Computed values

[r²SCAN+rVV10] As5Br4Ga5H5I (Cm, No. 8): density = 4.25 g/cm³, energy above competing phases = 29 meV/atom, cohesive energy = 2.87 eV/atom
[r²SCAN+U] AlCa2O6V (P2_1/c, No. 14): formation energy = -3.11 eV per atom
[r²SCAN+rVV10 with the gap of HSE06, with independent particles] beta-AsLiSe2: highest principal refractive index at 1550 nm = 3.85
[HSE06 with spin-orbit coupling where it matters, at 300 K] Bi2Se3 (Fddd), carriers: electrons: density-of-states mass of the electrons in HSE06 = 0.42 mₑ
[strained cells' levels (r²SCAN, without spin-orbit coupling)] SScSe (P-1, No. 2): holes' deformation potential = 2.7 eV
[r2SCAN] AgHfLi2Pt2 (P4/mmm, No. 123): phonon-limited resistivity at 300 K = 8.8 μΩ cm
[DD-r²SCANH with spin-orbit coupling] La2Ti2SiO9 (C2/m): excess of the least direct gap over the band gap by DD-r2SCANH = 0.02 eV
[r2SCAN] Cl4Cu7S3 (P3m1, No. 156): width of the clear window above the lowest plasmon = 0.48 eV, width of the hyperbolic range of photon energy = 0.01 eV, chroma C* = 2, lightness L* = 30, redness a* = 0.00, yellowness b* = -1
[Meep, on r²SCAN with the gap of HSE06] Al4Be20Co4RuSi (R3m, No. 160): wire-grid extinction ratio at 365 nm = 55.6 dB, wire-grid transmittance at 365 nm = 59 %
[G0W0 with spin-orbit coupling] AlInN2 (Pna2_1, No. 33): computed band gap = 3.07 eV; vs measured: Al0.5In0.5N (alloy, wurtzite, P63mc): optical gap 2.56 eV (film, sputtered on sapphire, degenerate n-type 10^20-10^21 cm-3, Burstein-Moss shifted)
[r²SCAN+rVV10] S2Se2VW (P-6m2, No. 187): density = 6.60 g/cm³, energy above competing phases = 63 meV/atom, cohesive energy = 4.97 eV/atom, states at Fermi level = 0.25 per eV per atom
[PBEsol] C3ScW2 (P6_3/mmc, No. 194): shear modulus = 169 GPa, Young's modulus = 430 GPa
[r2SCAN] Cu3S2Se (P-3m1, No. 164): volume = 17.7 Å³ per atom
[r²SCAN+U] TiNb3O6 (P6322) (remark: the magnetic order is undecided): largest atomic moment = 0.76 μB, magnetisation = 0.10 T, lead of parallel spins over the best other order = 0.0 meV per magnetic atom
[r2SCAN] Li2Si (R-3m): volume = 16.8 Å³ per atom
[r2SCAN] CrRh3 (P6_3/mmc, No. 194), (0001) surface: work function = 4.97 eV
[AMSET without the carriers' screening of phonons (r²SCAN's bands fitted to HSE06's, with spin-orbit coupling)] BiNSr3 (P6_3/mmc, No. 194), temperature: 600, bands: hse06, carriers: holes, doping: 19: mobility of holes at 600 K by AMSET = 47 cm²/(V s), mobility of holes at 600 K by AMSET along the second-best axis = 45 cm²/(V s), share of polar phonons in the pure crystal's scattering of holes at 600 K = 99 %, rate at which polar phonons scatter holes in the pure crystal at 600 K = 138.0 per ps, mobility with 10¹⁹ holes per cm³ at 600 K by AMSET = 42 cm²/(V s), conductivity with 10¹⁹ holes per cm³ at 600 K by AMSET = 68 S/cm
[Boltzmann equation in r²SCAN+U] CrO7SbTm2 (Imma, No. 74), temperature: 300: mean width of the phonons, as a share of their frequency, in r2SCAN+U at 300 K = 4.3 %, share of the lattice thermal conductivity that is tunnelling between modes at 300 K by the Boltzmann equation in r2SCAN+U = 23.79 %
[r2SCAN] Ge3Hf5N (P6_3/mcm, No. 193): density = 12.44 g/cm³, energy above competing phases = -44 meV/atom, cohesive energy = 6.42 eV/atom, states at Fermi level = 0.32 per eV per atom
[r2SCAN] BaCa2Ge2N6Sr2 (C2/m, No. 12): density = 4.70 g/cm³, energy above competing phases = -13 meV/atom, cohesive energy = 4.43 eV/atom
[r2SCAN] Ba6Nb4O18Sn (R-3m, No. 166): lattice thermal conductivity in its best direction at 300 K by the Boltzmann equation in r2SCAN = 3.38 W/(m K)
[r²SCAN+U] Fe2LiO8Rh3 (R-3m, No. 166), (0001) surface: work function = 4.20 eV
[r2SCAN] Ca3InO (Pm-3m, No. 221), (210) surface: work function = 2.78 eV
[r²SCAN+rVV10] Bi3In4 (Cmcm, No. 63), (010) surface: work function = 4.24 eV